First-principles data

According to rev-vdW-DF2, N2* on F-precovered Ir(111), 13.6 F nm⁻² (1.03 nm² cell) has a net charge of the adsorbed species by Bader analysis of 0.08 e, a work function change upon adsorption, ΔΦ of -0.29 eV and a largest harmonic frequency of the adsorbed species of 2271 cm^-1.
According to PBE0-D3(BJ)//ωB97X-D3(BJ), the gas-phase dissociative ionization e⁻ + GaHEt2 → GaHEt + C2H5⁺ + 2 e⁻ (remark: not checked against measurements) has a thermodynamic threshold (T = 0 K) of 11.02 eV.
According to r2SCAN, an O atom (bonded to 1 In, 1 Ga and 1 Zn; 3.17 Å from the defect) at an O vacancy (charge +2; the missing O was bonded to 2 In and 2 Zn; nearest metals Zn at 2.2 Å, Zn at 2.4 Å, In at 2.5 Å, In at 2.7 Å and Ga at 2.9 Å) in amorphous In-Ga-Zn oxide (In:Ga:Zn = 2:1:1) (remark: not checked against measurements; a learned potential made the glass; includes a lasting rearrangement of the glass; without the cell's charged background, about 0.2 eV higher per unit of positive charge; with the core hole its sign may differ) has an initial-state contribution to the O 1s binding energy shift from the average over O atoms in the defect-free film of 0.37 eV and a change in the atom's initial-state O 1s binding energy on introducing the defect of 0.25 eV.
At the optB88-vdW//r2SCAN+rVV10 level, the reaction O-H* + Ge2H6 → O-GeH3* + GeH4 on amorphous Si2N2O (1.7 NH2/nm², 3.4 OH/nm², 3.4 NH/nm²) (1.18 nm² cell) (remark: not checked against measurements; its edge-sharing tetrahedra may be unusually reactive; one patch of a glass that a learned potential made; the slab has a lower form) shows a reaction energy to the adsorbed products, relative to the separated reactants of -0.40 eV, a reaction energy from the separated reactants to the separated products of -0.07 eV and a byproduct desorption energy, E_des of 0.33 eV.